TiNi2P2 (space group P-3m1)
functional: PBEsol+DMFT
theoretical band gap: 0.00 eV